orthorhombic IrSi, (100) face, t_film = 8.4 Å; DFT (LDA); density of states N(E) averaged over approximately EF ± 0.2 eV 0.634 states/eV per atom